| Crystal | Symmetry | System | Method | Remark | Result |
|---|---|---|---|---|---|
| amorphous Ga-Zn oxide (Ga:Zn = 2:1) | - | O atom (bonded to 2 Ga and 1 Zn at 1.81 to 1.99 Å), defect-free, quenched sample 5 | r2SCAN with semicore states | such values missed their lab check; a learned potential made the glass | C_Q (e²qQ/h) of ¹⁷O 5.30 MHz |
| α-cristobalite SiO2(101) with 4.9 single silanols per nm² | - | surface O atom (bonded to Si, and to Fe of the adsorbate; 0.3 Å below the adsorbate-free surface's top heavy atom) beside the adsorbed product of the step O-Fe(C5H5)* + HCOOH → O-Fe(O2CH)* + CpH (earlier: FeCp2 binds at O-H and loses Cp as CpH), coverage 0.61 per nm² | r2SCAN on r2SCAN+rVV10 geometries | the product may have lower forms; less sure, as electrons probably drifted into a level that the hole pulls down | O Bader charge (core-hole state, incl. hole charge) -0.84 e |
| W$_2$C | P-31m, no. 162 | rhodium diffusion via vacancies, substitutional on the W site, paired with V_W | RPBE on r2SCAN geometries | not checked against measurements | vacancy–solute binding energy, positive for attraction 0.36 eV |
| S at the (21-31) twin boundary in hcp Ru | - | one solute atom per 0.93 nm² | r2SCAN | only its sign was checked against measurements; the host has moments that may be an artifact | effect of solute on work of separation, per solute atom, Rice-Wang (positive = cohesion-enhancing, negative = embrittling), ground-state solute site on either fracture surface -2.68 eV; areal change in separation energy caused by the solute, for the most favorable site on either fracture surface -0.46 J m⁻² |
| pristine fcc Cu | - | uniaxial extension normal to (221), 0 K, transverse dimensions held constant, no shearing, minimal periodic cell forbids slip, + = tension | PBEsol | - | stress along the loading direction at 30% strain 23.7 GPa; stress along the loading direction at 33% strain 23.1 GPa |
| the reaction SiH3CH3* → CH3* + SiH3* on Si-terminated PtSi(011) (axes b < a < c) precovered with 17.7 Pt per nm² | - | 1.58 nm² cell | optB88-vdW//rev-vdW-DF2 | the same calculation in rev-vdW-DF2 missed its lab check on clean surfaces' barriers; only an estimate, as no saddle converged; it binds differently on the clean surface | transition-state energy relative to that on the clean surface, both referenced to the gas phase -0.67 eV |
| oxygen interstitial close to the amorphous HfO$_2$/amorphous In$_3$GaZn$_2$O$_8$ interface | - | in amorphous In$_3$GaZn$_2$O$_8$, 4.3 Å from interface 2, coordinated by 2 In and 2 Zn in charge state +2 and by 3 In and 1 Zn in charge state -2 | HSE06 | one site in one model; the glass itself may hold the carrier; the defect moves or rebonds away from this site; its depth differs with its charge; this method missed its lab check; includes rebonding | optical (vertical) transition level ε$_{opt}$(+2→+1) with respect to the valence band maximum of amorphous In$_3$GaZn$_2$O$_8$ 2.18 eV; E(q = +1, geometry of q = +2) − E(q = +1, relaxed geometry) 1.49 eV; mass-weighted distortion ΔQ (+2/+1) 5.0 amu^½ Å |
| Ta$_5$N$_6$ | P6$_3$/mcm, no. 193 | interstitial cobalt diffusion | r2SCAN | - | net atomic charge of Co from Bader analysis, lowest-energy state 0.89 e; local magnetic moment on Co in the most stable configuration 1.86 μB; relaxation volume in the lowest-energy state 4.3 Å³; minimum Co-N distance in the ground state 2.08 Å |
| the aqueous conversion of [Ti(C2H8O7P2)(OH)2(H2O)2]²⁺ (octahedral, singlet, ligand bound by 2 phosphoryl O, protonated at alcohol O and phosphoryl O ×4) to [Ti(C2H7O7P2)(OH)(H2O)3]²⁺ (octahedral, singlet, ligand bound by 2 phosphoryl O, protonated at alcohol O and phosphoryl O ×3) | - | balanced by liquid water; ligand, in any protonation state: 1-hydroxyethane-1,1-diphosphonate | ωB97M-V/SMD//B3LYP-D4 with no outer waters | not checked against measurements | standard-state Gibbs free energy change (25 °C) -9.1 kJ mol⁻¹ |
| bare (0001)-oriented slab of hexagonal La$_2$O$_3$ | - | surface O atom (bonded to 2 La, and to C of the adsorbate; 0.9 Å above the adsorbate-free surface's top heavy atom) beside intact adsorbed HCOOH, surface coverage 0.83 nm⁻² | r2SCAN ΔSCF on r2SCAN+rVV10 geometries | its lab check passed, but had no case like this; the substrate's O line converged slowly; at best metastable, as a reacted form is lower; a bond of the surface opens | initial-state contribution to the O 1s core-level shift relative to the substrate peak 0.80 eV |
| Ir(111) with a (2×2) O adlayer at quarter-monolayer coverage in fcc hollows | - | band of the twist of CH2 bonded to C and Ir (mixed with the bend of CH bonded to two C and Pt; one mode per cell) at the reacting site after the step Pt(MeCp)Me3 → C9H15Pt* + H* (Pt(MeCp)Me3 dissociates at a C-H bond of the ring's methyl), 1.0 nm² surface cell | PBEsol | such values missed their lab check in r2SCAN+rVV10; the product may have lower forms | vibrational frequency in the harmonic approximation 1029 cm-1 |
| the gas-phase reaction NH3 + SiCl(OSiH3)3 → HCl + Si(NH2)(OSiH3)3 | - | second reactant: a molecular model of a chloride; surface modeled: silica | ωB97X-D3(BJ) | - | reaction entropy change ΔS at 298 K and a pressure of 1 bar -0.8 J/(mol K) |
| HfZrO4 | Pc | Al on Zr's site next to Ta on Hf's site, polar orthorhombic phase, Hf and Zr in alternate (001) planes, charge +1, spin 1/2, about C1 symmetry, nucleus: Ta with 7 O at 1.93 to 2.22 Å, part of the defect, 3.25 Å from the atom with the most spin | PBEsol on HSE06 geometries | a lower, rearranged state exists | atomic spin population (Voronoi partitioning) -0.002 electrons |
| amorphous In-Ga-Zn-O (In:Ga:Zn = 5:1:3) | - | O atom (bonded to 1 In and 3 Zn; 3.11 Å from the defect) at an O vacancy (charge +2; the missing O was bonded to 2 In and 2 Zn; nearest metals In at 2.1 Å, Zn at 2.2 Å, In at 2.6 Å, Zn at 2.8 Å and In at 3.4 Å) | r2SCAN | not checked against measurements; a learned potential made the glass; without the cell's charged background, about 0.2 eV higher per unit of positive charge; with the core hole its sign may differ | initial-state ΔBE(O 1s) vs. the O mean in the defect-free film 0.43 eV; initial-state contribution to the O 1s binding energy shift, referenced to the same atom with no defect present 0.59 eV |
| gas-phase reaction Si(CH$_3$)$_4$ + N$_2$H$_4$ → Si(CH$_3$)$_3$(NHNH$_2$) + CH$_4$ | - | - | ωB97X-D3(BJ) | - | reaction entropy change ΔS at 298 K and a pressure of 1 bar 4.4 J/(mol K); ΣZPE(products) − ΣZPE(reactants) -5.1 kJ mol⁻¹ |
| Ta$_4$N$_5$ | I4/m, no. 87 | interstitial vanadium diffusion | r2SCAN | not checked against measurements | E$_m$ along [001] 5.19 eV; upper bound on the 3D migration barrier 5.20 eV; highest saddle-point energy along the V diffusion path relative to bulk V 5.13 eV |
| clean (110) face of rutile SnO$_2$ | - | recoil ejection of O from the surface, 7.515 eV recoil of the topmost O atom (2 O-Sn bonds to the surface) at 50° to the outward normal, random open azimuth, 1.29 nm² supercell, 0 K, one trajectory | r2SCAN molecular dynamics | - | upward displacement of the O atom at 9.06 fs 0.52 Å; upward displacement of the O atom at 20.76 fs 1.01 Å; upward displacement of the O atom at 39.56 fs 1.53 Å; upward displacement of the O atom at 63.69 fs 2.02 Å; upward displacement of the O atom at 93.25 fs 2.53 Å |
| pyridine adsorbed on Pt(111), with a quarter layer of O in fcc hollows (2×2) | - | coverage 0.94 per nm², reacted: split into C5H4N (on O and Pt) and H (on Pt), 1 C-H bond opened | rev-vdW-DF2 | not checked against measurements; other products may be lower | reactive adsorption energy from the gas (negative if exothermic) -2.03 eV |
| LaSi2 | I41/amd | randomly placed Si vacancies, 6.2 per 100 lattice sites, or 9% of the Si sites | r2SCAN on PBEsol geometries | from only one cell | approximate relative contribution of lanthanum to the PDOS at E$_F$ 58 %; approximate relative contribution of silicon to the PDOS at E$_F$ 42 % |
| Si on Ga's site with added H near the interface of Al2O3 on GaN(0001) | - | 3.5 Å inside GaN from interface 1, Al$_2$O$_3$/GaN on the (0001) Ga face | HSE06 | one site in one model; the passivant doesn't stay bonded at the defect; this method missed its lab check | isotropic hyperfine coupling constant A$_{iso}$ of the 69Ga nucleus with the most spin density, charge state +1 1681.9 MHz |
| alpha-Al$_2$O$_3$ | - | zinc–calcium complex (ZnAl–CaAl), charge -1, spin 1/2, about C1 symmetry, nucleus: O with 2 Al at 1.84 to 1.90 Å, 1 Zn at 2.04 Å and 1 Ca at 2.12 Å, 2.2 Å from the atom with the most spin | DD-PBE0 on HSE06 geometries | - | isotropic part of the ¹⁷O hyperfine tensor -75.6 MHz; anisotropic ¹⁷O hyperfine coupling constant b (A∥ = a + 2b) -72.0 MHz; ¹⁷O quadrupolar coupling constant C$_Q$ -7.28 MHz; atomic spin population (Voronoi partitioning) 0.435 electrons |
| Ni(CH2CHCH2)Cp adsorbed on Si-terminated NiSi2(111) precovered with 7.8 Cl per nm² | - | supercell area of 1.15 nm² | rev-vdW-DF2 | - | d$_{max}$(Ni-C) within the adsorbate 2.16 Å; max. C-C bond length (adsorbate) 1.44 Å |
| La,V-codoped polar orthorhombic HfO$_2$ (Pca2₁) with 3.12% La and 3.12% V on the cation sites | - | no applied stress, one SQS realization with cell contents Hf$_{30}$LaVO$_{64}$ | PBEsol | not checked against measurements | Hill average of the bulk modulus, K$_H$ 186 GPa; shear modulus (Voigt–Reuss–Hill average) 99 GPa |
| Ge(001)-2×1 with all other surface sites capped by Cl | - | band of the antisymmetric deformation of SiH3 bonded to Ge (2 modes per cell) at the reacting site after the step SiH4(g) → SiH3* + H* (at the two atoms of one dimer (bare Ge and bare Ge)), 2.6 nm² surface cell | rev-vdW-DF2 | the product may have lower forms | harmonic band position averaged over modes with intensities as weights 896 cm-1 |
| saddle point for the gas-phase Nb(OH)Cl4 + H2O → Nb(OH)2Cl3 + HCl protonolysis reaction | - | on the singlet surface | ωB97X-D3(BJ) | - | length of the developing hydrogen–chlorine bond 1.42 Å; Mayer bond order of the developing hydrogen–chlorine bond 0.68 |
| amorphous In-Ga-Zn oxide (In:Ga:Zn = 1:1:4) | - | Zn atom (neighbours O at 2.00, 2.02 and 2.03 Å; H at 1.64 Å; nearest metal Zn at 2.86 Å; 1.64 Å from the defect) at interstitial H (charge -1; as H on metal; nearest metals Zn at 1.6 Å, Zn at 1.8 Å, Zn at 2.7 Å, Zn at 3.0 Å and Ga at 3.1 Å) | LAK ΔSCF on r2SCAN geometries | not checked against measurements; a learned potential made the glass; usually not the lowest form at this charge; without the cell's charged background, about 0.2 eV higher per unit of positive charge | ΔBE(Zn 2p) relative to the Zn mean in the defect-free film -0.10 eV |
| C on O's site with added H near the interface of amorphous SiO$_2$ on amorphous InGaZnO$_4$ (model 2) | - | d$_{int}$ = 3.4 Å (in a-InGaZnO$_4$, from interface #2) | TASK | one site in one model; the glass itself may hold the carrier; the passivant doesn't stay bonded at the defect; includes a wider rearrangement of the stack; an unsure charge correction; the same calculation in HSE06 missed its lab check | thermodynamic charge-state transition energy (+7/-1) measured from the valence band top of amorphous InGaZnO$_4$ 1.53 eV |
| gas-phase dissociative electron attachment e⁻ + Mg(OH)(dmap) → Mg(dmap)⁻ + OH | - | dmap: 1-dimethylamino-2-propoxo | r2SCAN-D4//ωB97X-D3(BJ) | not checked against measurements | reaction threshold energy from thermochemistry at 0 K 4.16 eV |
| clean (2×2)-reconstructed GaN(0001) with gallium adatoms | - | reaction Al(CH3)3(g) → Al(CH3)2* + CH3* (dissociative adsorption; Al(CH3)2 goes to the Ga rest atom and CH3 to the Ga adatom) at an adatom and the nearest rest atom (bare Ga and bare Ga), 1.05 nm² supercell | r2SCAN+rVV10 | this method missed its lab check on barriers; a higher saddle may lie on the way; the saddle covers only a later part of the step; the saddle covers only part of the step | activation energy of the reverse reaction 0.29 eV |
| monoclinic HfO2 | P21/c | Ba on Hf's site next to interstitial Cu, charge +1, spin 1, about C1 symmetry, nucleus: Ba with 8 O at 2.38 to 3.25 Å, part of the defect, 3.16 Å from the atom with the most spin | PBEsol on HSE06 geometries | the isotropic part lacks core polarization | isotropic ¹³⁷Ba hyperfine coupling a 40.0 MHz; anisotropic ¹³⁷Ba hyperfine parameter b (A∥ = a + 2b) 17.4 MHz |
| RuO$_2$ | P4$_2$/mnm, no. 136 | rutile-type structure, shear on (010) along [001], other stresses relaxed | r2SCAN | run without spin, though a magnetic state lies lower at the highest stress | stiffness of the softest long-wavelength acoustic mode at a shear strain of 17.5% 32.8 GPa; stiffness of the softest long-wavelength acoustic mode at a shear strain of 24.5% 32.7 GPa |
| gallium zinc oxide (amorphous, 1 Ga per 1 Zn) | - | O atom (of a hydroxyl; neighbours Ga at 1.83 Å (which has 4 O), Ga at 1.92 Å (5 O); H at 1.013 Å; 1.01 Å from the defect) at interstitial H (charge +1; as a hydroxyl; nearest metals Zn at 2.5 Å, Ga at 2.5 Å, Ga at 2.5 Å, Ga at 2.6 Å and Zn at 2.8 Å) | r2SCAN ΔSCF | a learned potential made the glass; includes a lasting rearrangement of the glass; without the cell's charged background, about 0.2 eV higher per unit of positive charge | ΔBE(O 1s) relative to the O mean in the defect-free film 1.26 eV |